Crystal  Space group  Functional  Result  lab value
Na8As2Se  C2/m  r2SCAN+rVV10  V/N 24 Å3/atom  -
chalcopyrite CdSnP2  I-42d  DFT (r2SCAN)  ρ 4.77 g/cm³; energy relative to the most stable decomposition products -26 meV/atom; E_coh 2.95 eV atom⁻¹  density = 4.853 g/cm³ (chalcopyrite, X-ray)
Fe2O(PO4)  C2/c  PBEsol+DMFT at 600 K, paramagnetic  maximum root-mean-square z component of the instantaneous local moment in DMFT 4.79 μB; maximum single-axis long-lived local moment of the paramagnetic phase from DMFT 4.80 μB  -
zinc-blende AlP  -  r2SCAN+rVV10  net spin moment 0.0 μ_B/atom  -
NiOsO4 (010)  Cmmm  DFT (r2SCAN)  surface energy 0.7 J/m2  -
anti-Ruddlesden–Popper Ca4Bi2O  -  DFT (r2SCAN)  ρ 5.33 g/cm³; energy relative to the most stable decomposition products -59 meV/atom; E_coh 3.98 eV atom⁻¹  -
Co3PdTe8  C2/m  r2SCAN+rVV10  formation energy per atom -0.2 eV atom⁻¹  -
monoclinic HfMo2O8  C2/c  hybrid DFT (HSE06)  calculated electronic band gap 4.4 eV  -